Simulation summary

We ran r²SCAN+rVV10 on RhGe (Pnma) and found that its crystal cohesive energy is 5.51 eV atom⁻¹.

We ran RPA on rhombohedral tetraboron carbide (on the r2SCAN structure) and found that its crystal cohesive energy is 5.95 eV atom⁻¹. In experiments on it, the cohesive energy is 6.36 eV per atom (rhombohedral, atomization energy from thermochemical data at 298 K).

When Au2LaGe2 (I4/mmm, No. 139) is calculated with r²SCAN+rVV10, the crystal cohesive energy is 4.65 eV atom⁻¹.

When InGdBa2Se5 (Cmc21, No. 36) is calculated with r2SCAN, the crystal cohesive energy is 4.49 eV atom⁻¹.

When orthorhombic lithium selenogallate is calculated with r²SCAN+rVV10, the crystal cohesive energy is 3.55 eV atom⁻¹.

When α-tristrontium phosphate (R-3m, No. 166) is calculated with r²SCAN+rVV10, the crystal cohesive energy is 5.97 eV atom⁻¹.

We ran r²SCAN+rVV10 on orthoferrite YbFeO3 (Pnma) and found that its crystal cohesive energy is 5.79 eV atom⁻¹.

When B2 PdAl (Pm-3m) is calculated with r²SCAN+rVV10, the crystal cohesive energy is 4.98 eV atom⁻¹.

When CuV2S4 (Fd-3m) is calculated with r²SCAN+rVV10, the crystal cohesive energy is 4.77 eV atom⁻¹.

When Eu2W3O12 (europium(III) tungstate) (C2/c, No. 15) is calculated with r2SCAN, the crystal cohesive energy is 6.32 eV atom⁻¹.

When Ba2YCu3O7 (yttrium barium cuprate) (Pmmm, No. 47) is calculated with r2SCAN, the crystal cohesive energy is 5.12 eV atom⁻¹.

When L21 AlTiCo2 (on the r2SCAN structure) is calculated with RPA, the crystal cohesive energy is 4.54 eV atom⁻¹.

We ran r2SCAN on Ni2Si (Pnma) and found that its crystal cohesive energy is 5.17 eV atom⁻¹.

We ran r2SCAN on IrSe2 (iridium(IV) selenide) (Pnma, No. 62) and found that its crystal cohesive energy is 4.48 eV atom⁻¹.

We ran diffusion Monte Carlo on orthorhombic stannous sulfide (Pnma, No. 62) (on the r2SCAN+rVV10 structure) and found that its crystal cohesive energy is 3.66 eV atom⁻¹. When it is measured, the cohesive energy is 682 kJ/mol (heats of formation).

When BSb (boron antimonide) (F-43m, No. 216) is calculated with r²SCAN+rVV10, the crystal cohesive energy is 4.25 eV atom⁻¹.

When matlockite-type lead bromide fluoride is calculated with r2SCAN, the crystal cohesive energy is 3.52 eV atom⁻¹.

We ran r²SCAN+rVV10 on Pd2MnSn (Fm-3m) and found that its crystal cohesive energy is 4.50 eV atom⁻¹.

When ZrLa2S5 (Pnma, No. 62) is calculated with r2SCAN, the crystal cohesive energy is 5.84 eV atom⁻¹.

We ran r2SCAN on PdH (Fm-3m) and found that its crystal cohesive energy is 3.28 eV atom⁻¹. When it is measured, the cohesive energy is 3.29 eV per atom.

We ran r2SCAN on TiAl3-type Pd3Ta and found that its crystal cohesive energy is 5.52 eV atom⁻¹.

We ran RPA on CdCl2-type manganese dichloride (on the r2SCAN+U+rVV10 structure) and found that its crystal cohesive energy is 3.26 eV atom⁻¹. Measurements on it find a cohesive energy of 3.5 eV per atom (heats of formation).

We ran diffusion Monte Carlo on cubic calcium zirconium trioxide (Pm-3m, No. 221) (on the r2SCAN structure) and found that its crystal cohesive energy is 6.67 eV atom⁻¹.

When RbAuCl4 (C2/c) is calculated with r2SCAN, the crystal cohesive energy is 2.67 eV atom⁻¹.

When La2S3 (lanthanum(III) sulfide) (Pnma, No. 62) is calculated with r2SCAN, the crystal cohesive energy is 5.86 eV atom⁻¹. In experiments on La2S3 (phase not stated), the cohesive energy is 683.6 kcal/mol, or 5.9288 eV per atom.

We ran r²SCAN+rVV10 on beta-Ti3Au (Pm-3n) and found that its crystal cohesive energy is 5.03 eV atom⁻¹.

We ran RPA on tetragonal Mo5Si3 (I4/mcm) (on the r2SCAN structure) and found that its crystal cohesive energy is 6.00 eV atom⁻¹.

We ran r²SCAN+rVV10 on A15 niobium stannide and found that its crystal cohesive energy is 6.20 eV atom⁻¹.

When MnB4 (manganese tetraboride) (P21/c, No. 14) is calculated with r²SCAN+rVV10, the crystal cohesive energy is 5.98 eV atom⁻¹.

When chalcopyrite magnesium silicon diphosphide is calculated with r2SCAN, the crystal cohesive energy is 3.82 eV atom⁻¹.

We ran r2SCAN on Sr2YNbO6 (P21/c) and found that its crystal cohesive energy is 6.51 eV atom⁻¹.

We ran r2SCAN on CaTe2O5 (P21/c, No. 14) and found that its crystal cohesive energy is 4.36 eV atom⁻¹.